Computed values

S5 Ta2 in Pbam | RPBE | calculated min. direct gap 0.632 eV
GeBi2Te4, sheet | PBEsol | lowest Γ-point phonon frequency excluding acoustic modes (imaginary reported as negative) 29.48 cm⁻¹